Computed values

Formula  Case  Method  Remark  Fermi contact term for ⁶⁹Ga [MHz]  Axial hyperfine coupling constant b of ⁶⁹Ga (with A∥ = a + 2b) [MHz]
wurtzite gallium nitride  phosphorus–magnesium complex (P_N–Mg_Ga), charge 0, spin 1/2, about C3v symmetry, nucleus: Ga with 4 N at 1.91 to 1.96 Å, 3.74 Å from the atom with the most spin, mean of 6 alike  r2SCAN on HSE06 geometries  the isotropic part lacks core polarization; in a test radical the isotropic part was over 25% off the all-electron value  -9.90  0.31